First-principles data

Compound  Space group  Theory  k²_max (thickness-shear mode) [%]  Highest e_31,f under substrate clamping [C/m²]  Largest energy harvesting figure of merit e_31,f²/ε [GPa]
rubidium difluoroiodate (RbIO2F2)  Pca21  DFT-r2SCAN  6.5  0.22  0.9
Cs2S3  Cmc21  r2SCAN+rVV10 and r2SCAN  1.6  0.17  0.53
BaTmFe4O7 (barium thulium iron oxide)  P21  r2SCAN+U and HSE06  8.5  0.97  6.6
ordered BaHf0.75Ti0.25O3  Amm2  DFT-r2SCAN  2.2  0.46  0.75